triclinic tetrathiafulvalene (C6H4S4), at p = 3 GPa
functional: MVS
remark: doubtful
CBM effective mass: 2.17 m₀

ScTlF6 (R-3, #148)
functional: r²SCAN
CBM effective mass: 0.88 m₀

Ga3Sc5N7P (P3m1)
functional: LAK
CBM effective mass: 0.27 m₀

AgScSe2 (P3m1, #156), fixed AgAlSe2 cell
functional: r²SCAN
CBM effective mass: 0.62 m₀

BiInSe2Te (R-3m, #166)
functional: mBEEF
CBM effective mass: 0.30 m₀

C4Cl6 (R-3m, #166), at p = 4.5 GPa
functional: r2SCAN+D3(BJ)
CBM effective mass: 1.87 m₀

BaPbAg2Te2F2 (P4mm, #99)
functional: PBEsol
CBM effective mass: 1.85 m₀

Pb4Sn3S7 (Imm2, #44)
functional: HSE12
remark: doubtful
CBM effective mass: 0.13 m₀

H8TiAs2F6 (P-3m1, #164)
functional: HSE06+D3
remark: doubtful
CBM effective mass: 4.72 m₀

ilmenite-type ZnTiO3, +3% biaxial strain in (0001), no Poisson relaxation
functional: HSE06
CBM effective mass: 2.85 m₀

ordered In0.5Al0.5P0.5As0.5 (P3m1, #156), uniaxially strained by +3% along [1-100], zero transverse strain
functional: HSE06
CBM effective mass: 0.14 m₀

MnB2GeO6 (R-3, #148), in the ferromagnetic phase
functional: HSE06
CBM effective mass: 0.63 m₀

BaSrYVO6 (I-4, #82)
functional: PBEsol
remark: doubtful
CBM effective mass: 1.07 m₀

CsRbPtC2 (P3m1, #156)
functional: r2SCAN+rVV10
CBM effective mass: 0.35 m₀

ordered TiSi0.5Ge0.5O4 (Pmma, #51)
functional: N12
CBM effective mass: 0.85 m₀

Sr2SnS3 (C2/c, #15)
functional: HSE06
CBM effective mass: 0.38 m₀